| Crystal | Case | Theory | Remark | Bond length Rh-H [Å] | Shortest bond length Rh-Rh [Å] | Longest bond length Rh-Rh [Å] |
|---|---|---|---|---|---|---|
| clean Rh(111) | surface Rh atom (bonded to 2 H and 9 Rh; level with the adsorbate-free surface's top heavy atom) beside reacted H2 (split into 2 × H (on Rh)), θ = 1.01 nm⁻² | r2SCAN+rVV10 | other products may be lower | 1.84 | 2.66 | 2.75 |